r2SCAN+D3(BJ)-ATM predicts that orthorhombic BeN$_2$Si has a mean clamped-ion dielectric constant of 4.271 and a directionally averaged long-wavelength refractive index of 2.067.
r2SCAN+D3(BJ) predicts that AuLaSe$_2$ in C2/m, No. 12 ((001)-plane biaxial strain: -3%) (remark: doubtful) has a mean clamped-ion dielectric constant of 7.687 and a directionally averaged long-wavelength refractive index of 2.773.
r2SCAN+D4 gives theta-Al2O3 in C2/m a mean clamped-ion dielectric constant of 2.973 and a directionally averaged long-wavelength refractive index of 1.724. When Al2O3 (R-3c) is measured, the electronic permittivity is 3.1 (single crystal, 300 K). When Al2O3 (phase not stated) is measured, the refractive index is 1.76 (at 500 nm, bulk).
GAM predicts that CuGaC4N4 in P-43m has a mean clamped-ion dielectric constant of 2.740, a directionally averaged long-wavelength refractive index of 1.655 and a birefringence Δn (n$_e$ − n$_o$) of 0.000.
r2SCAN+D3(BJ) predicts that AlCdInO$_4$ in Imma, No. 74 has a mean clamped-ion dielectric constant of 3.966 and a directionally averaged long-wavelength refractive index of 1.991.
PBEsol predicts that CsO$_4$Rb$_3$ in C2, No. 5 has a mean clamped-ion dielectric constant of 2.991 and a directionally averaged long-wavelength refractive index of 1.730.
PBEsol predicts that Al$_2$Ba$_2$MgO$_6$ in R$\bar{3}$m, No. 166 has a mean clamped-ion dielectric constant of 3.868, a directionally averaged long-wavelength refractive index of 1.967 and a birefringence Δn (n$_e$ − n$_o$) of 0.022.
LDA gives Hf$_2$O$_6$Ti in P$\bar{3}$1m, No. 162 a mean clamped-ion dielectric constant of 6.314, a directionally averaged long-wavelength refractive index of 2.513 and a birefringence Δn (n$_e$ − n$_o$) of -0.092.
r²SCAN gives O$_6$Pb$_2$Ti in P$\bar{3}$1m, No. 162 a mean clamped-ion dielectric constant of 7.226 and a directionally averaged long-wavelength refractive index of 2.688.
PBEsol gives AlIn$_4$P$_5$ in I$\bar{4}$m2, No. 119 (remark: doubtful) a mean clamped-ion dielectric constant of 10.55, a mean phonon thermal conductivity κ$_{ph}$ at a temperature of 300 K of 28.67 W m⁻¹ K⁻¹, a lattice contribution to the thermal conductivity normal to the c axis at 300 K of 32.57 W m⁻¹ K⁻¹, a κ$_l$,avg (300 K, no isotope scattering) of 28.77 W m⁻¹ K⁻¹ and a directionally averaged long-wavelength refractive index of 3.248.
AK13 gives In$_2$S$_2$Te in I4$_1$md, No. 109 a mean clamped-ion dielectric constant of 4.523 and a directionally averaged long-wavelength refractive index of 2.127.
PBEsol gives Cl$_4$Cs$_2$I$_2$Te in I4/mmm, No. 139 a mean clamped-ion dielectric constant of 4.356 and a directionally averaged long-wavelength refractive index of 2.087.
PBEsol+U gives TeZn in P4$_2$/mnm, No. 136 a mean clamped-ion dielectric constant of 8.082 and a directionally averaged long-wavelength refractive index of 2.843. In experiments on TeZn (F-43m), the electronic permittivity is 7.3 (optical dielectric constant). In experiments on TeZn (cubic, F-43m), the refractive index is 2.99 (at 633 nm).
LDA gives ORb$_4$Se in P4/mmm, No. 123 (remark: doubtful) a mean clamped-ion dielectric constant of 3.675 and a directionally averaged long-wavelength refractive index of 1.917.
r²SCAN gives GeS$_4$Tl$_2$Zn in I$\bar{4}$2m, No. 121 (keeping the Tl$_2$CdGeS$_4$ lattice) (remark: doubtful) a mean clamped-ion dielectric constant of 6.665 and a directionally averaged long-wavelength refractive index of 2.582.
AM05 predicts that NO$_2$TiY in I2$_1$2$_1$2$_1$, No. 24 has a mean clamped-ion dielectric constant of 8.183 and a directionally averaged long-wavelength refractive index of 2.861.